{"compound": "HfSn₂Se₆", "space_group": "C2/m", "method": "rev-vdW-DF2", "average volume per atom [Å^3/atom]": 26.6}